DFT results

[mBEEF] RuCo3Ir (R3m, No. 160) (remark: doubtful: it includes the strain energy of another functional's geometry): formation energy from the elements = 0.08 eV atom⁻¹
[DFT-HSE06] AgI3 (R-3m), at 6 GPa: calculated direct band gap = 0.401 eV
[DFT (LDA)] C6H22Br4N2Sn (P-1, No. 2): orientationally averaged effective hole mass (harmonic average) = 2.357 m_e
[DFT-HSE06] Tl3Al9N2 (P-3m1, No. 164): DOS within ~0.4 eV of EF = 0.305 states/eV per atom
[DFT-r2SCAN] Al2Ga3N4P (R3m, No. 160), +2.4% strain applied along the [0001] axis: ⟨ε⊥⟩ = -0.442 %
[DFT-PBEsol] YAgRb2F6 (Fm-3m, No. 225): median energy of optical excitations = 12.84 eV
[SCAN] Pt2CoSc3 (P4/mmm, No. 123), (001)-plane biaxial strain: +0.75% (remark: doubtful): electron spin polarization in an energy window around EF = 28.39 %, maximum atom-resolved spin moment = 1.411 μB
[PET-OMat-S (machine-learned potential)] Fe4CoNi2 (Fmm2), +1% biaxial strain in the (001) plane: average volume per atom = 11.5 Å3/atom
[evGW@r²SCAN] SnCl2F (I4/mmm): calculated direct band gap = 4.986 eV
[DFT-PBEsol] AlAu2Pd2 (I4/mmm, No. 139): DOS within ~0.2 eV of EF = 0.294 states/eV per atom
[SevenNet-l3i5 (machine-learned potential)] Mg5Hg3S7Se (P3m1, No. 156), (0001)-plane biaxial strain: -2%: elastic strain energy = 5.626 meV per atom, mean biaxial stress (tension positive) = -1.825 GPa
[PET-OMat-S (machine-learned potential)] PdAu5 (P4/mmm, No. 123): formation energy from the elements = -0.05 eV atom⁻¹